## formation of CH3CH(CH3)O* and H* from CH3CH(CH3)OH* on the Ru(0001) slab with Cp preadsorbed at a surface density of 1.9 nm⁻², 1.59 nm² cell
RPBE//rev-vdW-DF2 results
remark: the reactant is unbound in this method, so this means little
forward barrier Ea,fwd, referenced to the adsorbed reactant: 0.69 eV

## MoO2F2* dissociation to MoOF2* + O* on F/Mo(110) with 10.7 F atoms/nm², 1.12 nm² cell
RPBE//rev-vdW-DF2 results
remark: the layer rearranges into a higher form than its reference, and a lower one may exist; the layer has a lower arrangement that the search missed; only an estimate, as no saddle converged
forward barrier Ea,fwd, referenced to the adsorbed reactant: 0.12 eV

## dissociation of adsorbed MoO2Cl into adsorbed MoOCl and adsorbed O on the Si-terminated (110) surface of Mo3Si precovered with 8.9 O per nm², 1.35 nm² cell
rev-vdW-DF2 results
remark: this method missed its lab check on clean surfaces' barriers; the surface itself rearranges; the layer rearranges into a higher form than its reference, and a lower one may exist; the layer has a lower arrangement that the search missed; the barrier may be far too high, as the path may not begin at the reactant's lowest pose
forward barrier Ea,fwd, referenced to the adsorbed reactant: 0.60 eV

## reaction Rh(CH2CHCHCH2)(Cp)* → Rh(CH2CHCCH2)(Cp)* + H* on Rh(111) precovered with 10.2 O per nm², 1.57 nm² cell
optB88-vdW//rev-vdW-DF2 results
remark: the same calculation in rev-vdW-DF2 missed its lab check on clean surfaces' barriers; an adsorbate's ring lies on the surface, and has nearly left its metal
forward barrier Ea,fwd, referenced to the adsorbed reactant: 1.16 eV

## decomposition of Si2H6* to SiH3SiH2* + H* over silicon-terminated tetragonal MoSi2(112) with preadsorbed chlorine (8.1 atoms/nm²), 1.24 nm² cell
RPBE//rev-vdW-DF2 results
remark: the surface itself rearranges; the layer has a lower arrangement that the search missed; the saddle has no imaginary mode on a rigid slab; the layer rearranges into a higher form than its reference, and a lower one may exist; may include a further rebuilding of the surface; the reactant is unbound in this method, so this means little
forward barrier Ea,fwd, referenced to the adsorbed reactant: 1.31 eV

## reaction Al(CH3)2Cl* → Al(CH3)Cl* + CH3* on Al/Ni-terminated NiAl(110) precovered with 3.0 Me-amd per nm², 1.64 nm² cell, Me-amd: N,N'-dimethylacetamidinate
RPBE//rev-vdW-DF2 results
remark: the reactant is unbound in this method, so this means little
forward barrier Ea,fwd, referenced to the adsorbed reactant: 2.83 eV

## SiH3N(CH3)2* → N(CH3)2* + SiH3* on F-precovered, Si-terminated NbSi2(10-12) (16.3 F/nm²), 1.53 nm² cell
r2SCAN+rVV10//rev-vdW-DF2 results
remark: the same calculation in rev-vdW-DF2 missed its lab check on clean surfaces' barriers; the surface itself rearranges; it may split as it lands; the layer has a lower arrangement that the search missed; a structure isn't fully relaxed; the layer rearranges into a higher form than its reference, and a lower one may exist; may include a further rebuilding of the surface; the barrier may be too low, as DFT didn't follow the whole path
forward barrier Ea,fwd, referenced to the adsorbed reactant: 2.06 eV

## CCF3* dissociation to CCF2* + F* at the (100) surface of iridium
rev-vdW-DF2 results
remark: this method missed its lab check
forward barrier Ea,fwd, referenced to the adsorbed reactant: 1.05 eV

## fragmentation of adsorbed SiH3CH3 into CH3 and SiH3 adspecies on Si-terminated Mo5Si3(110)
optB88-vdW//rev-vdW-DF2 results
remark: the same calculation in rev-vdW-DF2 missed its lab check; it probably has a faster way to split
forward barrier Ea,fwd, referenced to the adsorbed reactant: 1.85 eV
transition-state energy relative to the gas-phase reactant: 0.70 eV

## reaction Ni(CH2CHCH2)(Cp)* → Ni(CH2CCH2)(Cp)* + H* on Si-terminated NiSi2(111) precovered with 5.2 H per nm², 1.15 nm² cell
rev-vdW-DF2 results
remark: this method missed its lab check on clean surfaces' barriers; the saddle is mainly another motion than the bond's breaking
forward barrier Ea,fwd, referenced to the adsorbed reactant: 1.33 eV
transition-state energy relative to the gas-phase reactant: -0.22 eV

## the reaction Hf(NH3)F2* → Hf(NH3)F* + F* on Hf/N-terminated HfN(100)
optB88-vdW//rev-vdW-DF2 results
remark: the same calculation in rev-vdW-DF2 missed its lab check
forward barrier Ea,fwd, referenced to the adsorbed reactant: 1.27 eV

## reaction Cu(dmap)2* → Cu(CH3N(CH3)CH2CH(CH2)O)(dmap)* + H* on Al-terminated θ-CuAl2(001) precovered with 1.6 dmap per nm², 1.83 nm² cell, dmap: 1-dimethylamino-2-propoxide
RPBE//rev-vdW-DF2 results
remark: the layer rearranges into a higher form than its reference, and a lower one may exist; the surface itself rearranges
forward barrier Ea,fwd, referenced to the adsorbed reactant: 2.18 eV

## on-surface decomposition of Al(CH3CH(CH2)CH3)3Cl* to Al(CH3CH(CH2)CH3)3* and Cl* on Al/Cu-terminated η2-CuAl(001) (b < c < a convention)
optB88-vdW//rev-vdW-DF2 results
remark: the same calculation in rev-vdW-DF2 missed its lab check
forward barrier Ea,fwd, referenced to the adsorbed reactant: 0.58 eV

## reaction H2* → 2 H* on Al-terminated RuAl(100) precovered with 7.4 CH3 per nm², 1.07 nm² cell
RPBE//rev-vdW-DF2 results
remark: a stray imaginary mode, so a lower structure may lie near
forward barrier Ea,fwd, referenced to the adsorbed reactant: 1.25 eV

## decomposition SiCl2OCH(CH3)2* → CH3CH(CH3)O* + SiCl2* on Si/Ti-terminated C54-structured TiSi2(131) (axes a < b < c)
rev-vdW-DF2 results
remark: this method missed its lab check; the saddle has no imaginary mode on a rigid slab; the barrier may be too low, as DFT didn't follow the whole path
forward barrier Ea,fwd, referenced to the adsorbed reactant: 0.54 eV

## the reaction SiHI3* → SiI3* + H* on Si-terminated ZrSi2(021) (axes c < a < b)
optB88-vdW//rev-vdW-DF2 results
remark: the same calculation in rev-vdW-DF2 missed its lab check; the path may rise further; only an estimate, as no saddle converged
forward barrier Ea,fwd, referenced to the adsorbed reactant: 0.09 eV
transition-state energy relative to the gas-phase reactant: -0.76 eV